According to r2SCAN, In$_4$N$_3$As [Pm, no. 6] (remark: without LO-TO splitting) has a maximum zone-center phonon frequency (no LO-TO splitting) of 538 cm⁻¹.

According to LDA, Bi$_2$Te$_5$ [C2/m, no. 12] (remark: without LO-TO splitting) has a maximum zone-center phonon frequency (no LO-TO splitting) of 135 cm⁻¹.

At the PBEsol level, Mg$_2$CdSe$_2$Te [Cmc2$_1$, no. 36] (remark: without LO-TO splitting) shows a maximum zone-center phonon frequency (no LO-TO splitting) of 285 cm⁻¹.

According to r2SCAN, Ag$_2$Au$_2$SnPbO$_4$ [C2, no. 5] (+1% biaxial strain parallel to (001), zero out-of-plane strain) (remark: without LO-TO splitting) has a maximum zone-center phonon frequency (no LO-TO splitting) of 542 cm⁻¹.

According to r2SCAN, Sr$_2$ZrMnO$_6$ [Fm$\bar{3}$m, no. 225] (remark: not the ground state; without LO-TO splitting) has a maximum zone-center phonon frequency (no LO-TO splitting) of 833 cm⁻¹.

According to r2SCAN, BaV2PdO8 [P-3] (-2% biaxial strain in the (11-20) plane) (remark: without LO-TO splitting) has a maximum zone-center phonon frequency (no LO-TO splitting) of 949 cm⁻¹.

At the vdW-DF-cx level, Nb$_3$Rh [Fm$\bar{3}$m, no. 225] (remark: without LO-TO splitting) shows a maximum zone-center phonon frequency (no LO-TO splitting) of 232 cm⁻¹.

At the PBEsol level, Hf3NbC2N2 [P4mm] (remark: without LO-TO splitting) shows a maximum zone-center phonon frequency (no LO-TO splitting) of 592 cm⁻¹.

According to PET-MAD-S 1.6 (machine-learned potential), LaCuSe$_2$ [R$\bar{3}$m, no. 166] (remark: without LO-TO splitting) has a maximum zone-center phonon frequency (no LO-TO splitting) of 317 cm⁻¹.

According to r2SCAN, WInO$_4$ [P2$_1$/c, no. 14] (-3.6% uniaxial strain parallel to [100]) (remark: without LO-TO splitting) has a maximum zone-center phonon frequency (no LO-TO splitting) of 753 cm⁻¹.

Measurements on unstrained MgTe (phase not stated) find a zone-centre TO phonon of 235 cm⁻¹ (300 K, Raman spectroscopy). At the PBEsol level, MgTe [F-43m] (+2.4% biaxial strain in the (001) plane, other dimensions held) (remark: without LO-TO splitting) shows a maximum zone-center phonon frequency (no LO-TO splitting) of 224 cm⁻¹.

At the r2SCAN level, MgCd$_2$O$_3$ [P$\bar{3}$m1, no. 164] (remark: without LO-TO splitting) shows a maximum zone-center phonon frequency (no LO-TO splitting) of 522 cm⁻¹.

According to PET-MAD-S 1.6 (machine-learned potential), Cs$_5$AgCl$_4$ [I4/mmm, no. 139] (+1.6% uniaxial strain parallel to [001]) (remark: without LO-TO splitting) has a maximum zone-center phonon frequency (no LO-TO splitting) of 131 cm⁻¹.

According to r2SCAN, AlVO4 [F-43m] (-2% biaxial strain in the (001) plane) (remark: without LO-TO splitting) has a maximum zone-center phonon frequency (no LO-TO splitting) of 1069 cm⁻¹.

According to MACE-MPA-0 (machine-learned potential), LaPt$_2$ZnSi$_2$ [P$\bar{3}$m1, no. 164] (remark: without LO-TO splitting) has a maximum zone-center phonon frequency (no LO-TO splitting) of 262 cm⁻¹.

At the PBEsol level, HfCo2Cu [P4/mmm] (on the lattice of HfRh2Cu) (remark: without LO-TO splitting) shows a maximum zone-center phonon frequency (no LO-TO splitting) of 203 cm⁻¹.

At the PBEsol level, LiSbTe$_2$ [P4mm, no. 99] (remark: without LO-TO splitting) shows a maximum zone-center phonon frequency (no LO-TO splitting) of 189 cm⁻¹.

According to r2SCAN, Nb$_2$RuCo [P4/mmm, no. 123] (remark: without LO-TO splitting) has a maximum zone-center phonon frequency (no LO-TO splitting) of 252 cm⁻¹.

According to r2SCAN, Be$_2$Hg$_2$STe$_3$ [Pmm2, no. 25] ((001) biaxial strain, ε = -2%) (remark: without LO-TO splitting) has a maximum zone-center phonon frequency (no LO-TO splitting) of 501 cm⁻¹.

At the r2SCAN level, Cu$_2$CdGeS$_2$Se$_2$ [Fmm2, no. 42] ((001) biaxial strain, ε = -3.6%) (remark: without LO-TO splitting) shows a maximum zone-center phonon frequency (no LO-TO splitting) of 353 cm⁻¹.

At the PET-OMat-S (machine-learned potential) level, MgNi$_2$Cu$_3$ [P6/mmm, no. 191] (remark: without LO-TO splitting) shows a maximum zone-center phonon frequency (no LO-TO splitting) of 350 cm⁻¹.

According to PBEsol, TaZrC2 [Pmmn] (remark: without LO-TO splitting) has a maximum zone-center phonon frequency (no LO-TO splitting) of 650 cm⁻¹.

At the PBEsol level, TlLiMg$_3$O$_4$ [Cm, no. 8] (remark: without LO-TO splitting) shows a maximum zone-center phonon frequency (no LO-TO splitting) of 616 cm⁻¹.

At the PET-MAD-S 1.6 (machine-learned potential) level, GeSi$_6$C [P3m1, no. 156] (remark: without LO-TO splitting) shows a maximum zone-center phonon frequency (no LO-TO splitting) of 666 cm⁻¹.

At the MACE-MPA-0 (machine-learned potential) level, KLa2NbO6 [C2/m] (remark: without LO-TO splitting) shows a maximum zone-center phonon frequency (no LO-TO splitting) of 745 cm⁻¹.

At the PBEsol level, GaAlBiSb [Cc] (+4.5% shear strain between [001] and [010]) (remark: without LO-TO splitting) shows a maximum zone-center phonon frequency (no LO-TO splitting) of 306 cm⁻¹.

At the r2SCAN level, AlGaSe5 [I-4] (remark: without LO-TO splitting) shows a maximum zone-center phonon frequency (no LO-TO splitting) of 384 cm⁻¹.

According to MACE-MPA-0 (machine-learned potential), Co$_3$Al [Fm$\bar{3}$m, no. 225] (remark: without LO-TO splitting) has a maximum zone-center phonon frequency (no LO-TO splitting) of 313 cm⁻¹.

At the r2SCAN level, ZrAuAl [P6$_3$/mmc, no. 194] (remark: without LO-TO splitting) shows a maximum zone-center phonon frequency (no LO-TO splitting) of 331 cm⁻¹.

At the PET-OMat-S (machine-learned potential) level, Sn2GePb5 [R3m] (remark: without LO-TO splitting) shows a maximum zone-center phonon frequency (no LO-TO splitting) of 168 cm⁻¹.

According to PBEsol, chalcopyrite ZnGeSb$_2$ [I$\bar{4}$2d, no. 122] ((001) biaxial strain, ε = +3%) (remark: without LO-TO splitting) has a maximum zone-center phonon frequency (no LO-TO splitting) of 216 cm⁻¹.

According to HSE06, ordered AgInSe0.5S0.5Te [P1] (remark: without LO-TO splitting) has a maximum zone-center phonon frequency (no LO-TO splitting) of 295 cm⁻¹.